DFT results

| crystal | symmetry | functional | result |
|---|---|---|---|
| Mn4Pr3Sn4 | Immm | r2SCAN meta-GGA | Drude plasma frequency 1.73 eV; r.m.s. Fermi speed 2.27 ×10⁵ m/s; product of resistivity and mean free path 40.7 ×10⁻¹⁶ Ω m²; ħω_p,min 1.62 eV; largest principal plasma frequency 1.82 eV; resistivity × MFP along the best axis 37.2 ×10⁻¹⁶ Ω m² |
| As2KRbZn2 | P-3m1 | r2SCAN + spin-orbit coupling | spin splitting of the valence band 0.00 meV; spin-splitting parameter α of the valence band 0.00 eV Å; conduction-band spin splitting Δ_c 0.00 meV; conduction-band spin-splitting constant α 0.00 eV Å |
| Br8Fe2NaRb | C2/m | r2SCAN+U+rVV10 | energy above the convex hull 34 meV per atom; mass per unit volume 3.47 g/cm³ |
| SnGe3Br8 | R-3m | r2SCAN + spin-orbit coupling | SOC-corrected r2SCAN band gap 2.14 eV |
| Ag2Se6UV2 | C2/m | r2SCAN meta-GGA | CBM effective mass 2.10 m₀ |
| TcTi3Zn2 | P4/mmm | r2SCAN meta-GGA | Drude plasma frequency 2.82 eV; r.m.s. Fermi speed 2.91 ×10⁵ m/s; product of resistivity and mean free path 19.1 ×10⁻¹⁶ Ω m²; ħω_p,min 2.11 eV; largest principal plasma frequency 3.12 eV; resistivity × MFP along the best axis 15.7 ×10⁻¹⁶ Ω m² |
| Mn2FeF8 | I-42m | r2SCAN+U | DOS(E_F) 0.15 per eV per atom |
| Ca2Bi10O17 | Cm | r2SCAN+rVV10 | valence-band separation E_v1 − E_v2 0.00 eV |